Computed values

DFT (LDA) predicts that a neutral Pt vacancy defect (VPt) in Pt2CuGa (I4/mmm) (32-atom cell, chemical potentials of the pure elements) (remark: doubtful: it includes the strain energy of another functional's geometry) has a formation enthalpy of 1.9 eV.

r²SCAN+rVV10 gives a neutral vanadium-on-Cr antisite defect in V2CrGaO6 (R3) (40-atom cell, chemical potentials of the pure elements) (remark: doubtful: it includes the strain energy of another functional's geometry) a formation enthalpy of -0.5 eV.

hybrid DFT (HSE06) predicts that a neutral Pd vacancy defect (VPd) (site 2 of 3) in Ba2ScPd4Sb3 (P-4m2) (30-atom cell, chemical potentials of the pure elements) (remark: doubtful: it includes the strain energy of another functional's geometry) has a formation enthalpy of 1.4 eV.

DFT (LDA) gives neutral interstitial H (H_{i}) in ordered Sr4As0.5P2.5 (I-4) (28-atom cell, chemical potentials of the pure elements) (remark: doubtful: it includes the strain energy of another functional's geometry) a formation enthalpy of -0.8 eV.

PET-MAD-S 1.6 (machine-learned potential) gives a neutral Na-on-At antisite in Cs2NaLuAt6 (Fm-3m) (30-atom cell, from the pure elements) a formation enthalpy of 1.3 eV.

hybrid DFT (HSE06) predicts that a neutral In vacancy defect (VIn) in Mg6In2N (Fm-3m) (72-atom cell, chemical potentials of the pure elements) (remark: doubtful: it includes the strain energy of another functional's geometry) has a formation enthalpy of 0.7 eV.

optB88-vdW gives a neutral Cr-on-Ga antisite defect (CrGa) in CrGaAl2 (I4/mmm) (32-atom cell, chemical potentials of the pure elements) (remark: doubtful: it includes the strain energy of another functional's geometry) a formation enthalpy of 0.8 eV.

DFT (PBEsol) predicts that a neutral Mo vacancy defect (VMo) (next to 12 Fe and 4 Mo) in Mo3RuFe8 (P3m1) (36-atom cell, chemical potentials of the pure elements) has a formation enthalpy of 3.8 eV.

r²SCAN+D3(BJ)-ATM gives a neutral P vacancy defect (VP) in BaThP2O8 (C2/c) (48-atom cell, chemical potentials of the pure elements) (remark: doubtful: the cell isn't fully relaxed) a formation enthalpy of 13.0 eV.

LAK gives a neutral Te-on-Ge antisite defect (TeGe) (site 2 of 4) in ordered Sn0.5Ge0.5Se0.125Te0.875 (P1) (32-atom cell, chemical potentials of the pure elements) (remark: doubtful: it includes the strain energy of another functional's geometry) a formation enthalpy of 1.0 eV.

DFT (PBEsol) predicts that a neutral Ag vacancy defect (VAg) in CoAgCu5 (I4mm) (35-atom cell, chemical potentials of the pure elements) has a formation enthalpy of 0.2 eV.

r²SCAN+SOC predicts that a neutral Nb-on-Ta antisite (next to 6 Nb and 2 Ta) in Ta3Nb13 (Amm2) (32-atom cell, Ta-rich) (remark: doubtful: it includes the strain energy of another functional's geometry) has a formation enthalpy of 0.0 eV.

r²SCAN+D3(BJ) predicts that a neutral Zn vacancy in LaSc2Zn (P4/mmm) (32-atom cell, from the pure elements) has a formation enthalpy of 1.9 eV.

optB88-vdW predicts that a neutral Si-on-Mg antisite defect (SiMg) in Mg2LaSi2 (P4/mmm) (40-atom cell, chemical potentials of the pure elements) (remark: doubtful: it includes the strain energy of another functional's geometry) has a formation enthalpy of 1.3 eV.

r²SCAN+rVV10 predicts that a neutral Rb vacancy defect (VRb) in ordered Cs0.5Rb0.5TlI2 (P2/m) (32-atom cell, chemical potentials of the pure elements) has a formation enthalpy of 4.3 eV.

PET-MAD-S 1.6 (machine-learned potential) gives a neutral Ga-on-Ir antisite defect (GaIr) (site 1 of 3) in La2Ir4CuGa3 (P-4m2) (30-atom cell, chemical potentials of the pure elements) a formation enthalpy of 0.6 eV.

hybrid DFT (HSE06) gives a neutral Ni vacancy defect (VNi) (site 1 of 3) in Ca2Ni4InSb3 (P-4m2) (30-atom cell, chemical potentials of the pure elements) (remark: doubtful: it includes the strain energy of another functional's geometry) a formation enthalpy of 0.6 eV.

DFT (PBEsol) predicts that a neutral K vacancy defect (VK) (site 2 of 2) in ordered Cs0.25Rb0.25K0.5Cl (P2/m) (32-atom cell, chemical potentials of the pure elements) has a formation enthalpy of 5.3 eV.

DFT (r2SCAN) predicts that neutral interstitial C (C_{i}) in Mg3Y3CuZnGa (P3) (27-atom cell, chemical potentials of the pure elements) has a formation enthalpy of 0.2 eV.

hybrid DFT (HSE06) predicts that a neutral Bi vacancy defect (VBi) in CsNa2Bi (P-3m1) (32-atom cell, chemical potentials of the pure elements) (remark: doubtful: it includes the strain energy of another functional's geometry) has a formation enthalpy of 2.5 eV.

rev-vdW-DF2 gives a neutral Te-on-Sn antisite defect (TeSn) in CdSn2Te3 (I4/mmm) (30-atom cell, chemical potentials of the pure elements) (remark: doubtful: it includes the strain energy of another functional's geometry) a formation enthalpy of 1.1 eV.

DFT (r2SCAN) gives a neutral Fe vacancy defect (VFe) (4-fold site) in Fe5Al3B2 (P4/mbm) (40-atom cell, chemical potentials of the pure elements) (remark: doubtful) a formation enthalpy of 0.7 eV.

hybrid DFT (HSE06) gives a neutral La vacancy (14-fold site) in La5Co2Ge (Fmmm) (32-atom cell, from the pure elements) (remark: doubtful: it includes the strain energy of another functional's geometry) a formation enthalpy of 0.3 eV.

DFT (PBEsol) predicts that a neutral Sc interstitial (Sc_{i}) in Ba2ScIrO6 (Fm-3m) (30-atom cell, chemical potentials of the pure elements) has a formation enthalpy of -1.5 eV.

DFT (PBEsol) predicts that a neutral N-on-C antisite defect (NC) (site 1 of 2) in Zr5C4N (Immm) (30-atom cell, chemical potentials of the pure elements) has a formation enthalpy of -2.1 eV.

PET-OMat-S (machine-learned potential) predicts that a neutral Ti-on-Ag antisite defect (TiAg) in TiAgAl2 (P4/mmm) (32-atom cell, chemical potentials of the pure elements) has a formation enthalpy of 0.2 eV.

rMS-RPBEl predicts that a neutral As-on-Al antisite defect (AsAl) (site 4 of 5) in In2Al5As4Sb3 (Cm) (42-atom cell, chemical potentials of the pure elements) (remark: doubtful: it includes the strain energy of another functional's geometry) has a formation enthalpy of 1.9 eV.

SevenNet-0+D3(BJ) (machine-learned potential) gives a neutral F vacancy in NaSrGaF6 (P312) (27-atom cell, from the pure elements) a formation enthalpy of 5.2 eV.

DFT (PBEsol) gives neutral interstitial F (F_{i}) in Y2SiMoO8 (C2) (24-atom cell, chemical potentials of the pure elements) (remark: doubtful: it relaxed to a cell whose proportions differ from the given one's by over 8%) a formation enthalpy of 0.8 eV.

DFT (LDA) predicts that a neutral Te-on-Cd antisite defect (TeCd) (site 2 of 4) in ordered Cd0.5Zn0.5Se0.875Te0.125 (Pm) (32-atom cell, chemical potentials of the pure elements) (remark: doubtful: it includes the strain energy of another functional's geometry) has a formation enthalpy of 2.5 eV.

DFT (PBEsol) gives a neutral Ba vacancy defect (VBa) (next to 4 Ba and 4 Ca) in Ba9SrCa2 (P4/mmm) (24-atom cell, chemical potentials of the pure elements) a formation enthalpy of 1.3 eV.

MACE-MPA-0 (machine-learned potential) predicts that a neutral Ni vacancy defect (VNi) (12-fold site) in Zr3Ni4Si2 (P31m) (27-atom cell, chemical potentials of the pure elements) has a formation enthalpy of 2.2 eV.